LAK on r2SCAN geometries run on a-InGaZnO4 (cooling rate 3 K/ps), O atom (bonded to 1 In, 1 Ga and 2 Zn; 2.88 Å from the defect) at an O vacancy (charge +2; the missing O was bonded to 1 In, 2 Ga and 1 Zn; nearest metals In at 2.2 Å, Zn at 2.4 Å, Ga at 2.5 Å, Ga at 2.8 Å and In at 3.1 Å) (remark: such values missed their lab check; a learned potential made the glass) finished: electric quadrupole coupling constant C_Q of the O-17 nucleus = -1.58 MHz